With GGA-PBEsol, we obtain for a Sn3AgNi3(010) slab (No. 8) (4.1 Å film) a mean density of states in a window of roughly ±0.2 eV centred on EF of 0.841 states/eV per atom.
Calculations on the (110) surface of CoPdNi2 (P4/mmm) (9.1 Å film) with vdW-DF2 yield a mean density of states in a window of roughly ±0.2 eV centred on EF of 1.322 states/eV per atom, a spin polarization P close to the Fermi level of -69.60 % and a maximum site-projected spin moment of 1.873 μ_B.
With r²SCAN+SOC, we obtain for a Ga5PtRh4(110) slab (No. 123) (4.1 Å film) (remark: doubtful) a mean density of states in a window of roughly ±0.2 eV centred on EF of 0.463 states/eV per atom.
Calculations on a CuIr2Sr2Si3(010) slab (No. 38) (6.3 Å film) with DFT-LDA yield a mean density of states in a window of roughly ±0.2 eV centred on EF of 0.546 states/eV per atom.
With DFT-LDA, we obtain for a Sn3InAg(100) slab (No. 12) (9.2 Å film) (remark: doubtful) a mean density of states in a window of roughly ±0.2 eV centred on EF of 0.433 states/eV per atom.
With r²SCAN+D3(BJ)-ATM, we obtain for a Sn4Au4Cu3Ag(010) slab (No. 12) (19.6 Å film) (remark: doubtful: the k-mesh, or the interpolation on it, may be too coarse) a mean density of states in a window of roughly ±0.2 eV centred on EF of 0.416 states/eV per atom.
With DFT-LDA, we obtain for an Au2YMg(10-10) slab (No. 194) (4.0 Å film) a mean density of states in a window of roughly ±0.2 eV centred on EF of 0.684 states/eV per atom.
Calculations on a sheet of RhSb3S8 (No. 166) (2 layers) with HSE06+D3(BJ) yield a mean density of states in a window of roughly ±0.2 eV centred on EF of 0.365 states/eV per atom.
With DFT-LDA, we obtain for ScSbSe (P4/nmm) a mean density of states in a window of roughly ±0.2 eV centred on EF of 0.455 states/eV per atom.
Calculations on the (110) surface of WMoAl2 (P4mm) (11.4 Å film) with r²SCAN+rVV10 yield a mean density of states in a window of roughly ±0.2 eV centred on EF of 0.423 states/eV per atom.
Calculations on a NiHf3Ge2(001) slab (No. 62) (10.2 Å film) with HSE yield a mean density of states in a window of roughly ±0.2 eV centred on EF of 0.417 states/eV per atom.
With r²SCAN, we obtain for CaCu2Zn2 (I4/mmm) a mean density of states in a window of roughly ±0.2 eV centred on EF of 0.441 states/eV per atom.
Calculations on MnMoNbTa (No. 216) with GGA-PBEsol yield a mean density of states in a window of roughly ±0.2 eV centred on EF of 0.709 states/eV per atom, a ⟨vF⟩ of 4.501 10⁵ m/s, a Hill shear modulus of 100.4 GPa, a VRH Young's modulus of 264.3 GPa, a second-order elastic constant C11 of 430.8 GPa and a second-order elastic constant C12 of 143.3 GPa.
Calculations on Pt2Ag3 (P42/m) with r²SCAN yield a mean density of states in a window of roughly ±0.2 eV centred on EF of 0.447 states/eV per atom.
With r²SCAN, we obtain for a GaNiV(11-20) slab (No. 194) (6.2 Å film) a mean density of states in a window of roughly ±0.2 eV centred on EF of 0.816 states/eV per atom.
Calculations on a Cr3Si4(110) slab (No. 139) (8.5 Å film) with mBEEF yield a mean density of states in a window of roughly ±0.2 eV centred on EF of 0.460 states/eV per atom.
With r²SCAN, we obtain for a Zn3NiRh2(10-10) slab (No. 164) (10.8 Å film) a mean density of states in a window of roughly ±0.2 eV centred on EF of 0.651 states/eV per atom.
With PBEsol+D3(BJ), we obtain for BiGa3 (No. 194) (remark: doubtful) a mean density of states in a window of roughly ±0.2 eV centred on EF of 0.360 states/eV per atom.
Calculations on Sn2Al3CoY3 (No. 189) with rMS-RPBEl yield a mean density of states in a window of roughly ±0.2 eV centred on EF of 0.321 states/eV per atom.
With GGA-PBEsol, we obtain for an In4PdY5(101) slab (No. 123) (13.8 Å film) a mean density of states in a window of roughly ±0.2 eV centred on EF of 0.849 states/eV per atom.
With r²SCAN, we obtain for a PdLaMgSi2(100) slab (No. 119) (12.5 Å film) (remark: doubtful) a mean density of states in a window of roughly ±0.2 eV centred on EF of 0.325 states/eV per atom.
With SOGGA, we obtain for a RhRu5(11-20) slab (No. 187) (6.7 Å film) a mean density of states in a window of roughly ±0.2 eV centred on EF of 1.381 states/eV per atom.
With r²SCAN, we obtain for a RhLaGe2(001) slab (No. 63) (8.7 Å film) a mean density of states in a window of roughly ±0.2 eV centred on EF of 0.607 states/eV per atom.
With v2-sregTM, we obtain for the (010) surface of Y2FeC2 (C2/m) (10.0 Å film) a mean density of states in a window of roughly ±0.2 eV centred on EF of 0.570 states/eV per atom, a spin polarization P close to the Fermi level of 14.58 % and a maximum site-projected spin moment of 1.735 μ_B.